Computed values

Task: estimate the r2SCAN+U result for CoYB2O6 (space group P-1).
Answer: volume 9 Å³ per atom